Calculated properties

r²SCAN+rVV10 run on bare Ru(0001), reaction Ru(tmm)(CO)3 → Ru(tmm)(CO)2* + CO* (Ru(tmm)(CO)3 = tricarbonyl(trimethylenemethane)ruthenium) at a full inhibitor layer of (dimethylamino)trimethylsilane (bound by SiMe3(NMe2) → SiC5H14N* + ½ H2; 1.9 per nm²), less one molecule per cell,, 1.57 nm² cell (remark: not checked against measurements) finished: reaction energy to the adsorbed products, relative to the separated reactants = -3.65 eV
r²SCAN+rVV10//rev-vdW-DF2 run on the reaction SiH3OC(CH3)(CHC(CH3)(O))* → acac* + SiH3* on Mo(110), acac: acetylacetonate (remark: not checked against measurements; a lower, chelated state may have been missed) finished: reaction energy at infinite separation of the adsorbed species = -0.71 eV
ωB97M-V//r²SCAN+rVV10 with a CCSD(T) cluster correction run on model SiOCH: methylated a-SiO2, 2.8 Si-CH3 nm⁻², 1.4 OH nm⁻², reaction OH* + nPrCOOH → C4H7O2* + H2O (nPrCOOH = butanoic acid), 1.45 nm² supercell (remark: not checked against measurements; one patch of a glass that a learned potential made; the slab may have a lower form) finished: reaction energy to the adsorbed products, relative to the separated reactants = -0.51 eV, reaction energy from the separated reactants to the separated products = -0.15 eV, desorption energy E_des of the gas-phase product = 0.36 eV